## In monovacancy near the interface of Al₂O₃-capped, As-terminated In₀.₅Ga₀.₅As(001), 5.4 Å into In₀.₅Ga₀.₅As from interface 2, lower As-terminated (001) In₀.₅Ga₀.₅As against Al₂O₃, site bonded to 4 As
HSE06 results
remark: one site in one model; shallow levels aren't counted; the defect moves or rebonds away from this site
q(EF = E_VBM), In₀.₅Ga₀.₅As: 1 e
most stable defect charge when the Fermi energy is at the bottom of the In₀.₅Ga₀.₅As conduction band: -1 e